When an N atom (in C5H15N2Si; bonded to 2 C and Si) of the adsorbed product of the step O-H* + SiMe2(NMe2)2 → O-SiMe(NMe2)2* + CH4 on non-crystalline SiO$_{2}$ carrying 4.1 OH per nm² of surface (adsorbed at a surface density of 0.69 × 10¹⁴ per cm²) is calculated with HSE06 ΔSCF on r2SCAN+rVV10 geometries (remark: its lab check passed, but had no case like this; one small patch, and a learned potential made the glass; the surface is metastable, as it has a lower form; the product may have lower forms), the nitrogen 1s ionisation energy referred to the adsorbate-free surface's vacuum level after calibration against a single measured line is 403.97 eV. We ran r2SCAN ΔSCF on r2SCAN+rVV10 geometries on a surface N atom (bonded to H and Si, and to Hf of the adsorbate; accepting an H bond from N, donating an H bond to N; 0.1 Å above the adsorbate-free surface's top heavy atom) beside the adsorbed product of the step N-H* + Hf(MeCp)2Me(OMe) → N-Hf(MeCp)2(OMe)* + CH4 on Si$_{3}$N$_{4}$(0001) (β phase, NH$_{2}$: 6.0 nm⁻², NH: 6.0 nm⁻²) (adsorbed at a surface density of 0.67 × 10¹⁴ per cm²) (remark: its lab check passed, but had no case like this; the product may have lower forms) and found that its nitrogen 1s ionisation energy referred to the adsorbate-free surface's vacuum level after calibration against a single measured line is 400.36 eV, its ΔBE(N 1s) vs. the substrate peak is -0.06 eV, its N 1s core-level shift excluding final-state screening, relative to the same line of the substrate is 0.01 eV and its final-state term of ΔE$_{B}$(N 1s) relative to the substrate peak is -0.07 eV.